[HSE06 hybrid DFT] half-Heusler HfIrSb in F-43m, Y replacing Hf, sublattice concentration 1/16 (remark: doubtful: it includes the strain energy of another functional's geometry): substitution energy = 0.54 eV
[GW (G0W0 from r2SCAN)] K2RbTlCd2Si2S8 in P222: calculated band-gap energy = 4.46 eV
[HSEsol] Ta2PdS6 in C2/m, C replacing S (site 3 of 3), sublattice concentration 1/18: average DOS within approximately ±0.4 eV of the Fermi level = 0.174 states/eV per atom
[PET-OMat-S (machine-learned potential)] Hf5MoRu4 in P4/mmm: E_f = -0.63 eV/atom
[r2SCAN+rVV10] TiMo4(10-11) surface in R-3m, 11.0 Å slab: surface energy = 3.75 J/m²
[HSE06 hybrid DFT] LuYO4(010) surface in Cm, 3.6 Å slab: ionization potential = 5.65 eV
[DFT (PBEsol)] SrInP(100) surface in P4/nmm, 8.6 Å slab: surface energy = 0.77 J/m²
[DFT (PBEsol)] NpBr3 in P63/m, (0001) surface, 6.5 Å film: avg. NN distance rNN = 2.879 angstrom, separation of the film's two opposite outermost atomic planes = 4.749 angstrom, minimum nearest-neighbour distance = 2.836 angstrom
[HSE06 hybrid DFT] V2HfTa2C5 in R3m, N replacing C (next to 3 Hf and 3 Ta), sublattice concentration 1/20 (remark: doubtful: the cell isn't fully relaxed): average DOS within approximately ±0.4 eV of the Fermi level = 0.268 states/eV per atom
[AM05] TaGe2 in P3_212, Ni replacing Ge, sublattice concentration 1/18 (remark: doubtful: it includes the strain energy of another functional's geometry): substitution energy = 0.21 eV
[TM] Cd5SSeTe3 in Cm: calculated lowest direct bandgap = 0.574 eV
[DFT (PBEsol)] Sc6Te3SeS2 in C2/m, neutral Te vacancy (site 1 of 2), 36-atom supercell: average DOS within approximately ±0.4 eV of the Fermi level = 0.523 states/eV per atom
[r2SCAN+D3(BJ)] Pt5S4Se3Te3 in P1: lattice constant a = 3.754 angstrom, unit-cell parameter b = 6.447 angstrom, lattice constant c = 13.96 angstrom
[HSE06 hybrid DFT] ordered Cd0.875Zn0.125S in Imm2: calculated largest gap near EF = 1.215 eV, calculated energy of the lowest unoccupied state relative to the highest occupied state = 1.215 eV
[PET-OMat-S (machine-learned potential)] MgRh2Pt in P4/mmm, Cu substituting for Rh, 1 in 16: substitution energy = -0.05 eV
[DFT (PBEsol)] Ba2CaFeO6 in Fm-3m, neutral Ca on the Ba site, 30-atom cell, μi = μi(pure element): formation energy E_f = 0.74 eV